Calculated properties

At the PBEsol on HSE06 geometries level, Zn substituting for Al complexed with C substituting for N in wurtzite AlN [P63mc] (charge -1, spin 1/2, about C3v symmetry, nucleus: Al with 4 N at 1.89 to 1.93 Å, 2.86 Å from the atom with the most spin) shows a quadrupole coupling eQVzz/h of ²⁷Al of 3.94 MHz and a net spin on the atom (in its Voronoi cell) of 0.006 electrons.
At the DD-PBE0 on HSE06 geometries level, Mn substituting for Al in corundum (Al2O3) (charge +1, spin 3/2, about C3 symmetry, nucleus: Al with 6 O at 1.84 to 2.02 Å, 3.57 Å from the atom with the most spin, mean of 3 alike) shows a quadrupole coupling eQVzz/h of ²⁷Al of 3.22 MHz and a net spin on the atom (in its Voronoi cell) of 0.002 electrons.